Computed values

| formula | symmetry | system | theory | calculated E_gap [eV] | expt. |
|---|---|---|---|---|---|
| Mg2Zn3Se2Te3 | R3m, No. 160 | (11-20) facet, 8.5 Å thick layer | DFT-HSE06 | 2.73 | - |
| Y5PtZn4 | P4/mmm | (110) surface, 7.5 Å film | DFT-r2SCAN | 0.00 | - |
| Ca3Cu4Ga4 | I-43m | (001) surface, 11.1 Å film | DFT-r2SCAN | 0.00 | - |
| CoCuAl | P21/m | - | DFT-r2SCAN | 0.00 | - |
| MnPdP | P4/nmm, No. 129 | (100) facet, 3.6 Å thick layer | PBEsol+SOC | 0.00 | - |
| BaGa2Ge2 | I4/mmm | - | HSE12s | 0.00 | - |
| CrB-type NbB | - | (100) facet, 9.8 Å thick layer | DFT-PBEsol | 0.00 | bulk NbB (B_f, Cmcm): band gap 0 eV (a metal, no gap) |
| wurtsalt ZnZrN2 | P3m1, No. 156 | (11-20) facet, 4.9 Å thick layer | DFT-HSE06 | 2.75 | - |
| La10N2O4Se7S | Cm | - | DFT-r2SCAN | 1.72 | - |
| Cs2NiBr5 | I4mm | (100) surface, 7.5 Å film | HISS | 1.34 | - |
| Ca4Sb2N | - | (100)-oriented film, slab thickness of about 10 Å, indexed in the ordered cell, Ca atoms nearest the surface replaced with Ba | DFT-HSE06 | 0.00 | - |
| ScCo6Ge6 | P6/mmm, No. 191 | (10-11) facet, 3.8 Å thick layer | DFT-HSE06 | 0.00 | - |